DFT results

| compound | symmetry | system | functional | remark | result |
|---|---|---|---|---|---|
| Cu3Se4Ta | P-43m, cubic | - | DFT-LDA | - | formation energy per atom -0.29 eV/atom |
| PtW4 | R-3m, rhombohedral | - | HSE06 hybrid DFT | - | calculated bandgap energy 0.00 eV |
| In2N4ScY | P4mm, tetragonal | under biaxial strain of +2% in the (001) plane | r2SCAN meta-GGA | - | lowest zone-center optical phonon frequency (negative if imaginary) -32.49 cm⁻¹ |
| BiLaO6Ru | P312, trigonal | - | OFR2 | - | directionally averaged hole effective mass (harmonic mean) 1.836 m₀; highest spin moment of any atom 1.526 μB |
| GeO4Sr2 | P21/c, monoclinic | - | r2SCAN meta-GGA | - | average volume per atom 14.9 Å³/atom |
| MgNiY2 | P4/mmm, tetragonal | - | MACE-MPA-0 (machine-learned potential) | - | C44 31.83 GPa; Poisson's ratio νH in the Hill approximation 0.287; longitudinal acoustic velocity (polycrystalline average) 4.286 km s⁻¹; transverse acoustic velocity vT in polycrystalline form 2.342 km s⁻¹; elastic-constant Debye temperature TD 271.3 K |
| PtS3SeTi | P3m1, trigonal | - | r2SCAN+D3(BJ) | - | lowest zone-center optical phonon frequency (negative if imaginary) 21.47 cm⁻¹ |
| Ni6SeTe3 | R3, rhombohedral | - | DFT (PBEsol) | - | average volume per atom 16.4 Å³/atom |
| Cd2HgMgTe4 | P-42m, tetragonal | - | DFT (PBEsol) | - | maximum zone-centre vibrational frequency of the computational cell 245.7 cm⁻¹; enthalpy of mixing ΔH_mix from the P-43m end members MgCd3Te4 and MgHg3Te4 1.517 meV/atom |
| C2TiW | R3m, rhombohedral | - | HSE06 hybrid DFT | - | formation energy per atom -0.62 eV/atom |
| Ag2Zn4AlSi | P-6m2 | - | SevenNet-l3i5 (machine-learned potential) | without LO-TO splitting | highest optical phonon frequency at Γ 295 cm⁻¹ |
| AgHg2GaS4 | I-42m | - | PET-OMat-S (machine-learned potential) | - | average volume per atom 24.5 Å³/atom |